At the DD-RSH-CAM level, a Br_N center in BN (F4̄3m, cubic) shows a shortest Br–B bond length, q = +2 of 1.90 Å, an off-center distance of the Br dopant, charge state +2 of 0.00 Å, a shortest Br–B bond length, q = +1 of 1.89 Å, an off-center distance of the Br dopant, charge state +1 of 0.05 Å, a shortest Br–B bond length, q = 0 of 1.89 Å and an off-center distance of the Br dopant, charge state 0 of 0.07 Å.